DFT results

Q: What does r2SCAN+rVV10 give for AsH3/Si(100)-(2×1)-Cl (one Cl bonded to each dimer atom) (adsorbed as the whole molecule, 0.85 per square nanometre)?
A: The closest-contact distance between adsorbate As and surface Cl atoms not bonded to each other is 3.62 angstrom and the largest As-H bond length change, adsorbed minus free molecule is -0.001 angstrom.